r2SCAN+rVV10 gives a CuInP2S6-type monolayer of AgBiP2Se6 (in a form with no polar shift, on the polar form's lattice) (remark: not checked against measurements) an energy relative to the polar form of 1.1 meV per 10-atom cell.
DFT (PBEsol) gives a CuInP2S6-type monolayer of CuYP2Se6 (in a form with the mobile ion in the middle plane, moved towards the phosphorus, on the polar form's lattice) (remark: not checked against measurements) an energy relative to the polar form of 8.17 meV per 10-atom cell.
DFT (LDA) gives a CuInP2S6-type monolayer of CuInP2Se6 (at -2% biaxial strain, in a form with the mobile ion in the middle plane, moved towards the other metal, on the polar form's lattice) (remark: not checked against measurements) an energy relative to the polar form of 5.34 meV per 10-atom cell.